Simulation summary

- Rh2Co7Ni (P3m1), at 20 GPa: DFT-r2SCAN density of states within about 0.2 eV of the Fermi level 0.711 states/eV per atom, spin polarisation near the Fermi level -54.44 %, largest spin moment on one atom 1.853 μB
- V2NbGa2 (P4/mbm): DFT-PBEsol density of states within about 0.2 eV of the Fermi level 0.519 states/eV per atom
- WTiS2Se2 (P3m1): optB88-vdW density of states within about 0.2 eV of the Fermi level 0.325 states/eV per atom
- TiSiGe (Amm2), -1.5% biaxial strain in the (010) plane: DFT-HSE06 density of states within about 0.2 eV of the Fermi level 0.184 states/eV per atom
- V2Au3 (I4/mmm): DFT-r2SCAN density of states within about 0.2 eV of the Fermi level 0.924 states/eV per atom
- Cd3SnS3Te (Amm2): WC density of states within about 0.2 eV of the Fermi level 0.142 states/eV per atom
- Sr2RuPt3Si4 (P-4m2): LDA (VWN) density of states within about 0.2 eV of the Fermi level 0.391 states/eV per atom
- Hf2GaC (R3m), external pressure of 2 GPa: SCAN+rVV10 (remark: doubtful: the average over energy may be far from the value at the Fermi level itself, and can even change the other way) density of states within about 0.2 eV of the Fermi level 0.246 states/eV per atom
- B2 CoFe (Pm-3m), +0.8% uniaxial strain along [001]: DFT-HSE06 density of states within about 0.2 eV of the Fermi level 0.160 states/eV per atom, spin polarisation near the Fermi level 46.34 %, largest spin moment on one atom 3.290 μB [experiment: unstrained CoFe (Pm-3m): ordered moment 2.9 μB (for Fe, ordered alloy, neutron diffraction and magnetometer)]
- Sc4P3S (Cmmm), -1.6% (100) biaxial strain: DFT-r2SCAN density of states within about 0.2 eV of the Fermi level 0.205 states/eV per atom, energy relative to the unstrained cell 6.726 meV/atom, mean in-plane stress, positive in tension -3.753 GPa
- TiPdPt6 (C2/m): DFT-HSE06 density of states within about 0.2 eV of the Fermi level 0.669 states/eV per atom
- Ca4RhSn3 (Pmm2): DFT-r2SCAN density of states within about 0.2 eV of the Fermi level 0.508 states/eV per atom
- Mg3La3IrPd2 (P-62m): DFT-r2SCAN density of states within about 0.2 eV of the Fermi level 0.659 states/eV per atom
- gamma-TiAl (P4/mmm), +4.5% shear strain between [110] and [001]: BLYP density of states within about 0.2 eV of the Fermi level 0.930 states/eV per atom, mean Fermi velocity 3.575 10⁵ m/s, energy relative to the unstrained cell 10.19 meV/atom, shear stress 4.280 GPa
- Hf2RuPt3Si4 (P-4m2), external pressure of 15 GPa: DFT-PBEsol density of states within about 0.2 eV of the Fermi level 0.318 states/eV per atom
- YCrFeCoC (Pmmm): DFT-PBEsol density of states within about 0.2 eV of the Fermi level 0.956 states/eV per atom, spin polarisation near the Fermi level -7.85 %, largest spin moment on one atom 1.290 μB
- Bi2O2Te (I4/mmm), +2.4% (100) biaxial strain: r²SCAN+SOC density of states within about 0.2 eV of the Fermi level 0.067 states/eV per atom
- Cu4CoAl5 (P4/mmm): rMS-RPBEl density of states within about 0.2 eV of the Fermi level 0.221 states/eV per atom, spin polarisation near the Fermi level 4.74 %, largest spin moment on one atom 0.831 μB
- PtZn3 (I4/mmm): BLYP density of states within about 0.2 eV of the Fermi level 0.244 states/eV per atom, mean Fermi velocity 9.956 10⁵ m/s
- hcp Al (P63/mmc), [0001] axis strained by +1.6%, remaining dimensions unchanged: OFR2 density of states within about 0.2 eV of the Fermi level 0.418 states/eV per atom, mean Fermi velocity 14.49 10⁵ m/s
- La2YSbP (Pmc21): DFT-r2SCAN density of states within about 0.2 eV of the Fermi level 0.878 states/eV per atom
- VHf2SeS5 (Cm), at 2 GPa: rVV10 density of states within about 0.2 eV of the Fermi level 0.474 states/eV per atom, spin polarisation near the Fermi level 93.12 %, largest spin moment on one atom 1.108 μB
- Mg3La3NiPd2 (P-62m): AM05 density of states within about 0.2 eV of the Fermi level 0.770 states/eV per atom
- FePd6Sb (P4/mmm), +3% equibiaxial strain in (001), other strain components zero: DFT (LDA) density of states within about 0.2 eV of the Fermi level 0.840 states/eV per atom, spin polarisation near the Fermi level -43.66 %, largest spin moment on one atom 3.276 μB, energy relative to the unstrained cell 32.39 meV/atom, mean in-plane stress, positive in tension 11.07 GPa
- Sc3S (Cmcm): revTPSS density of states within about 0.2 eV of the Fermi level 0.943 states/eV per atom
- NbSn2S2Se4 (P3m1), +1.2% (0001) biaxial strain: r²SCAN+D3(BJ) density of states within about 0.2 eV of the Fermi level 0.589 states/eV per atom, energy relative to the unstrained cell 3.437 meV/atom, mean in-plane stress, positive in tension 1.809 GPa
- HfNiGa (P-62m): rev-vdW-DF2 density of states within about 0.2 eV of the Fermi level 0.327 states/eV per atom
- TiPd2 (I4/mmm): DFT-PBEsol density of states within about 0.2 eV of the Fermi level 0.698 states/eV per atom, mean Fermi velocity 3.280 10⁵ m/s
- YCrRh6 (P4/mmm): WC density of states within about 0.2 eV of the Fermi level 0.882 states/eV per atom
- PbSnZnTe3 (I4mm): DFT-r2SCAN density of states within about 0.2 eV of the Fermi level 0.170 states/eV per atom
- Hf3C2N (P-3m1): optPBE-vdW density of states within about 0.2 eV of the Fermi level 0.162 states/eV per atom
- BaAg2Pd (Cmcm), +1.6% equibiaxial strain in (100), other strain components zero: DFT-PBEsol density of states within about 0.2 eV of the Fermi level 0.378 states/eV per atom, energy relative to the unstrained cell 2.509 meV/atom, mean in-plane stress, positive in tension 1.220 GPa